1. Si$_{4}$O$_{5}$N$_{2}$ on (001)-oriented Si, Si atom (bonded to 3 O at 1.60 to 1.63 Å and 1 N at 1.70 Å; 3.0 Å from the defect's centre; 0.9 Å into the amorphous Si4O5N2 from the interface) at an N vacancy (charge -1; 3.0 Å into the amorphous Si4O5N2 from the interface) in a stack: HSE06 ΔSCF (remark: atoms' shifts narrowly missed their lab check; one small model of the interface; atoms move off their sites; the frozen core made Si's shifts 12% too large in test molecules) core-level Si 2p binding-energy shift (relative to the same atom without the defect) -0.08 eV
2. AlH$_{3}$(N(CH$_{3}$)$_{3}$)(a) → AlH$_{2}$(N(CH$_{3}$)$_{3}$)(a) + H(a) on CoAl (110) with Al/Co termination: optB88-vdW//rev-vdW-DF2 (remark: the same calculation in rev-vdW-DF2 missed its lab check; it probably has a faster way to split) activation barrier from the adsorbed reactant 0.05 eV, energy of the transition state relative to the gas-phase reactant -3.24 eV
3. defect complex V_O + 2 H near the heterointerface of an amorphous SiO$_{2}$ film on amorphous InGaZnO$_{4}$, depth in a-InGaZnO$_{4}$ = 6.4 Å, relative to interface 1: HISS (remark: one site in one model; a nearby site is lower; a lower state of another sort isn't counted; a lower structure may be missing; the passivant doesn't stay bonded at the defect; includes a wider rearrangement of the stack; an unsure charge correction; its depth differs with its charge; not checked against measurements) binding energy (positive if bound) relative to 2 free H atoms (Fermi level at the VBM of amorphous InGaZnO4) 12.49 eV, binding energy (positive if bound) relative to 2 free H atoms (Fermi level at mid-gap of amorphous InGaZnO4) 8.94 eV
4. vacuum-separated ZrO$_{2}$ (100) slab containing 8 cation planes and constructed from the tetragonal structure (space group P42/nmc), indexing cell 3.6 Å × 3.6 Å × 5.2 Å, HCl uptake of 1 per 37 Å² per side: r2SCAN+rVV10 (remark: not checked against measurements) mean bond length in cation layer 1 (counted from the surface, mean of both faces) 2.139 Å, mean bond length in cation layer 2 (counted from the surface, mean of both faces) 2.167 Å, mean bond length in cation layer 3 (counted from the surface, mean of both faces) 2.148 Å, mean bond length in cation layer 4 (counted from the surface, mean of both faces) 2.155 Å
5. OH-terminated amorphous SiO$_{2}$ (4.1 OH nm⁻²), Ru atom (in a molecule with no bond to the surface; bonded to 10 C) of intact adsorbed (2,4-dimethylpentadienyl)(ethylcyclopentadienyl)ruthenium, coverage 0.69 × 10¹⁴ cm⁻²: r2SCAN on r2SCAN+rVV10 geometries (remark: one small patch, and a learned potential made the glass; the surface is metastable, as it has a lower form) Bader charge of Ru (ground state) 0.59 e, Bader charge of Ru (with the core hole, counting its charge) 0.32 e, adsorbate's gain of Bader electrons with the core hole (which overstates the charge transfer) 0.08
6. wz-Al$_{0.67}$Sc$_{0.33}$N with a cation-site B concentration of 8.33%, (0001) film, in-plane biaxial strain -3%, a single quasi-random Al$_{28}$Sc$_{16}$B$_{4}$N$_{48}$ configuration: DFT-PBEsol (remark: the same calculation in r2SCAN+rVV10 missed its lab check) optical permittivity perpendicular to c 5.58, optical permittivity along c 5.81
7. amorphous HfO$_{2}$ surface with an OH density of 6.7 nm⁻², reaction O-H* + HfCp(NMe2)3 → O-Hf(C5H5)(NMe2)2* + HNMe2 (HfCp(NMe2)3 = (cyclopentadienyl)tris(dimethylamido)hafnium) at a full inhibitor layer of butyltrihydroxysilane (bound by Si(nBu)(OH)3 + OH* → SiC4H11O3* + H2O; 4.2 per nm²), in-plane cell area 1.19 nm², pressure of the gas 10 Pa: transition-state theory on optB88-vdW//r2SCAN+rVV10 (remark: not checked against measurements; from a constrained structure, not a true saddle; one patch of a glass that a learned potential made; the reference layer relaxed to a lower form; with estimated vibrations) log10 of the rate constant of the reaction from the adsorbed state in s⁻¹ (250 °C) -61.9
8. the aqueous cleavage of the Si-Si bond of Si(SiH3)F2-SiH3 (a cluster model of silicon) by HF2⁻, 3 further explicit waters, etchant at 1 mol/L, associative path: PBE0-D3(BJ)/SMD//B3LYP-D4 (remark: this method missed its lab check) Gibbs energy barrier at 25 °C (largest rise from the reactants or any minimum reached first) 68.1 kJ/mol, log10 of the Eyring rate per bond in s⁻¹ (25 °C, 1 mol/L of etchant) 0.9
9. N(CH$_{3}$)$_{3}$/Mo(110): detailed balance with unit sticking on r2SCAN+rVV10//rev-vdW-DF2 (remark: the same calculation in rev-vdW-DF2 missed its lab check on binding energies) log10 of the desorption rate constant in s⁻¹ (200 °C) 3.1, log10 of the desorption rate constant in s⁻¹ (300 °C) 5.4, log10 of the desorption rate constant in s⁻¹ (400 °C) 7.0
10. InGaZnO$_{4}$ with an amorphous structure, Ga atom (bonded to 4 O; 2.76 Å from the defect) at an O vacancy holding two H (charge 0; as two H on metals; the missing O was bonded to 3 In and 1 Zn; nearest metals Zn at 1.9 Å, In at 2.2 Å, In at 2.2 Å, In at 2.3 Å and Zn at 3.0 Å): DFT-r2SCAN (remark: not checked against measurements; a learned potential made the glass; with the core hole its sign may differ) initial-state Ga 1s binding-energy shift (relative to its element's mean in the defect-free film) 0.14 eV, initial-state Ga 1s binding-energy shift (relative to the same atom without the defect) 0.14 eV
11. dissociation of an isolated FeOBr molecule into FeBr and O⁻ upon capture of a free electron: ωB97M-V//ωB97X-D3(BJ) (remark: not checked against measurements; unsure, as CCSD(T) disagrees; a ground state's spin is unsure) thermochemical threshold energy at 0 K 2.99 eV
12. ordered Hf$_{0.5}$Zr$_{0.5}$O$_{2}$ (#7), V$_\text{O}$ center, polar orthorhombic phase, Hf and Zr in alternate (001) planes, charge +1, spin 1/2, on the O site with 1 Hf and 2 Zr at a mean 2.11 Å, about C1 symmetry, nucleus: Zr with 6 O at 2.01 to 2.25 Å, 3.94 Å from the atom with the most spin: DFT-HSE06 (remark: the isotropic part lacks core polarization) axial ⁹¹Zr hyperfine coupling b (A∥ = a + 2b) -8.40 MHz